KAgC$_{2}$ (space group P4$_{2}$/mmc, #131); mBJ; hole mass (harmonic mean over directions) 2.027 m_e
NaBrF (space group I4/mmm); LDA; hole mass (harmonic mean over directions) 1.159 m_e